When P substituting for O (next to 1 Ga) in Ca2MnGaO5 (Cm) (1 in 20) is calculated with DFT-LDA, the electronic DOS in a window of about ±0.4 eV centered on the Fermi energy is 0.091 states/eV per atom, the spin polarization P close to the Fermi level is 93.89 %, the net spin magnetic moment per cell is 15 μ_B and the maximum site-projected spin moment is 3.846 μ_B.
When La2Rh4AgAs3 (C222) is calculated with optB88-vdW, the electronic DOS in a window of about ±0.4 eV centered on the Fermi energy is 0.566 states/eV per atom.